Simulation summary

compound, case, theory, remark, result
"AlN(10-10) with NH2 on every surface Al and H on every surface N, one per atom", "reaction N-H* + AlMe3 → N-AlMe2* + CH4 (first ligand exchange), slab model with a 0.93 nm² lateral cell", HSE06-D3(BJ)//r2SCAN+rVV10, not checked against measurements; other bonds change too, "reaction energy after desorption of the gaseous product, relative to the separated reactants -1.28 eV; energy of the adsorbed products relative to the separated reactants, before desorption -1.24 eV"
pristine Ru(0001), "reaction HfCp(NMe2)3 → C11H22HfN3* + H* (by C-H scission; HfCp(NMe2)3 = (cyclopentadienyl)tris(dimethylamido)hafnium) at a full inhibitor layer of butanethiol (bound by BuSH → C4H9S* + ½ H2; 5.7 per nm²), less one molecule per cell,, 1.57 nm² of surface per supercell", rev-vdW-DF2//r2SCAN+rVV10, "not checked against measurements; a product has no bond to the surface, and might desorb", adsorbed-product state energy with respect to the isolated reactants 0.55 eV
clean p(2×2)-reconstructed Si(100) surface with asymmetric dimers, "reaction SiH4 → SiH3* + H*, 1.18 nm² of surface per supercell", HSE06-D3(BJ)//r2SCAN+rVV10, not checked against measurements, adsorbed-product state energy with respect to the isolated reactants -2.28 eV
the reaction Mo((CH3)3CN)2(HN(CH3)2)(NH)* → Mo((CH3)3CN)2(NH)* + HN(CH3)2* on Mo/N-terminated β-Mo2N(001), -, RPBE//rev-vdW-DF2, this method puts whole depositions too far uphill, reaction energy for separately adsorbed reactants and products -1.06 eV
bond scission of adsorbed Al(CH3)2Cl that gives Al(CH3)2* and Cl* on molybdenum (321), -, optB88-vdW//rev-vdW-DF2, this method puts whole depositions too far uphill, reaction energy for separately adsorbed reactants and products -0.66 eV
pristine Cu(111), "reaction ethanedithiol → C2H5S2* + H* (by S-H scission; ethanedithiol = 1,2-ethanedithiol), 0.88 nm² of surface per supercell", r2SCAN+rVV10, not checked against measurements, "E(adsorbed products) − E(separated reactants), with the surface annealed -2.18 eV"
reaction Ti(N(CH3)2)* → Ti(CH3NCH2)* + H* on Si-terminated C49-TiSi2(021) (axes a < c < b), -, r2SCAN+rVV10//rev-vdW-DF2, this method puts whole depositions too far uphill, reaction energy for separately adsorbed reactants and products 0.11 eV
decomposition of chemisorbed or physisorbed AlFI3 to surface-bound AlFI2 and I on Al/Ir-terminated IrAl(110), -, optB88-vdW//rev-vdW-DF2, this method puts whole depositions too far uphill; a bond is so stretched that an adsorbate may be little more than its pieces, reaction energy for separately adsorbed reactants and products -0.47 eV
vitreous Zr2Al2O7, "reaction Zr-O + HF → Zr-F + H-O of one molecule with one Zr-O bond, average of 2 typical bonds", r2SCAN+rVV10, this method missed its lab check on reaction energies; a learned potential made the glass; the search is unsure in glasses with a metal; many such bonds gave no path; at some sites the attacked bond doesn't fully break, "reaction energy ΔE referenced to the isolated molecule and the bare glass, negative if favorable 0.16 eV"
the reaction OH* → H* + O* on Co/Si-terminated CoSi(100), -, optB88-vdW//rev-vdW-DF2, not checked against measurements, reaction energy for separately adsorbed reactants and products 0.14 eV
"hydroxylated monoclinic ZrO2(-111), with 4.5 bridging OH per nm²", "reaction Ru(tmm)(CO)3 → Ru(tmm)(CO)2* + CO (Ru(tmm)(CO)3 = tricarbonyl(trimethylenemethane)ruthenium) at a full inhibitor layer of acetic acid (bound by AcOH + OH* → C2H3O2* + H2O; 4.5 per nm²), less one molecule per cell,, 1.33 nm² cell", r2SCAN+rVV10, not checked against measurements, adsorbed-product state energy with respect to the isolated reactants 0.93 eV; overall energy change of reaction from isolated reactants to isolated products 1.27 eV
amorphous SiO2 with 4.1 OH per 100 Å² of surface, "reaction C4H12NOSi* + H* → C4H13NOSi at a full inhibitor layer of bis(dimethylamino)dimethylsilane (bound by SiMe2(NMe2)2 + H* → SiC4H12N* + C2H7N; 2.1 per nm²), 1.45 nm² of surface per supercell", HSE06-D3(BJ)//r2SCAN+rVV10, r2SCAN+rVV10 missed its lab check on layers' densities and losses; one patch of a glass that a learned potential made; the slab has a lower form, reaction energy with products at infinite separation 2.44 eV
BC(a) → B(a) + C(a) step on the Al3Ti(110) slab terminated by Al, -, optB88-vdW//rev-vdW-DF2, not checked against measurements; the surface itself rearranges, reaction energy for separately adsorbed reactants and products 1.54 eV
reaction Co(tmeda)Cl2* → Co(CH3N(CH3)CH2CHN(CH3)CH3)Cl2* + H* on Si-terminated CoSi2(111), tmeda: tetramethylethylenediamine, RPBE//rev-vdW-DF2, this method puts whole depositions too far uphill; a bond is so stretched that an adsorbate may be little more than its pieces, reaction energy for separately adsorbed reactants and products 0.15 eV
SiCH3* dissociation to CH3* + Si* at the Si-terminated NbSi2(10-12) surface, -, optB88-vdW//rev-vdW-DF2, not checked against measurements, reaction energy for separately adsorbed reactants and products 0.18 eV
"(10-10) surface of fluorinated wurtzite-type ZnO, 11.9 F atoms/nm²", "ligand transfer F* + Zn(C2H5)2 → C2H5* + ZnF(C2H5), which hands C2H5 to a top Zn atom (originally bonded to 4 F and 1 O), periodic surface cell, 1.34 nm² in area", rev-vdW-DF2//r2SCAN+rVV10, "not checked against measurements; other bonds change too; the surface is metastable, as it has a lower form", "ΔEr from isolated reactants to desorbed products 0.19 eV; ΔE from separated reactants to adsorbed products, prior to desorption -0.40 eV; ΔE_des of the gaseous product 0.59 eV"